[r2SCAN] CaMg6Zn6 (10-11) (#191), 4.2 Å film: work function = 3.65 eV
[HSE12s] Co2Ni2Cu, (10-10) slab, about 8 Å thick (on the ordered crystal's own axes) (remark: doubtful): work function = 3.82 eV
[HISS] LaTi2Ga4, (100) film, about 14 Å thick (on the ordered crystal's own axes), with Al for the outermost Ga: work function = 4.31 eV
[HSE06] Sc3S2 (R-3m), (11-20) surface, 5.3 Å film: work function = 2.95 eV
[r2SCAN] Ti2RuCoSi2 (Pmn21), (010) surface, 12.2 Å film: work function = 4.82 eV
[TM] Ru2IrSi3 (110) (#123), 4.2 Å film: work function = 4.98 eV
[PBEsol] NbMoSe4, neutral molybdenum monovacancy in a sheet, 36-atom cell: work function = 5.43 eV
[r²SCAN+SOC] RuSn2 (100) (#140), 9.5 Å film: work function = 4.40 eV
[PBEsol] Sc3Ru2Ni (110) (#123), 6.7 Å film: work function = 4.18 eV
[rMS-RPBEl] MgZr3Ti2 (110) (#123), 8.5 Å film: work function = 3.56 eV
[rev-vdW-DF2] YIr4Ge6 (001) (#121), 8.9 Å film: work function = 4.76 eV
[PBEsol+D3(BJ)] NaAlP2Se6, neutral aluminum monovacancy in a sheet, 40-atom cell: work function = 6.07 eV
[rVV10] HfTa2TiSe8 (Cm), sheet, 2 layers: work function = 5.14 eV
[HSE06] Sc3Pd2 (100) (#127), 3.6 Å film: work function = 3.48 eV
[rev-vdW-DF2] TiWB2 (010) (#26), 4.5 Å film: work function = 4.62 eV
[r2SCAN] NiAuSn4 (001) (#14), 6.6 Å film: work function = 4.40 eV
[PBEsol] Fe2CoNi3 (Cmmm), (100) surface, 6.9 Å film: work function = 4.74 eV
[HSE03] Zr3Co2PtAl3 (10-10) (#189), 18.0 Å film: work function = 3.78 eV
[PBEsol] YRh2Bi2 (010) (#59), 4.7 Å film: work function = 3.56 eV
[r²SCAN+D3(BJ)+SOC] ZrVS2Se2 (#10), 2D sheet, 1 layer: work function = 5.94 eV
[r2SCAN] CaScSe2 (110) (#123), 8.4 Å film: work function = 2.50 eV
[r2SCAN] MnFe2Al3, (101) slab, about 8 Å thick ({310} on the underlying cubic axes), with Cd for the outermost Al (remark: doubtful: the cell isn't fully relaxed): work function = 4.20 eV
[PBEsol] NbRh, (001) slab, about 11 Å thick, with Ta for the outermost Nb: work function = 4.56 eV
[PBEsol] Pt4Ni5 (C2/m), (110) surface, 10.0 Å film: work function = 5.28 eV
[HSE06] FeCo2 (001) (#12), 15.8 Å film: work function = 3.78 eV
[r²SCAN+SOC] Au4AgSn (100) (#12), 9.6 Å film: work function = 4.85 eV
[PBEsol] NbPd2, (110) slab, about 9 Å thick: work function = 4.81 eV
[HSE06] BaSr2In3 (110) (#123), 8.6 Å film: work function = 3.13 eV
[r²SCAN+SOC] Hf6In2N (P-3m1), (0001) surface, 10.2 Å film: work function = 4.33 eV
[PBEsol] Ag2SnSe3, (010) slab, about 13 Å thick ({110} on the underlying cubic axes), with Te for the outermost Se: work function = 4.63 eV
[PBEsol] NbW2 (100) (#65), 4.8 Å film: work function = 3.99 eV
[PBEsol] Rh2Pd3 (R-3m), (10-11) surface, 9.4 Å film: work function = 5.01 eV